LaLu2In3 [P4/mmm] / PET-OMat-S (machine-learned potential) / formation energy: -0.45 eV/atom
YAlSi2 [P-3m1] / PBEsol / volume: 19.2 Å³/atom
Pd3AgCu2 [P4/mmm] / PBEsol / density of states within about 0.2 eV of the Fermi level: 0.944 states/eV per atom / shear modulus (Hill average): 41.28 GPa / Young's modulus (Hill average): 114.7 GPa / elastic constant C11: 196.0 GPa / elastic constant C12: 150.2 GPa / elastic constant C13: 168.9 GPa
Ba2BiTaO6 [C2/m] / LDA (remark: doubtful: it includes the strain energy of another functional's geometry) / formation energy: -2.93 eV/atom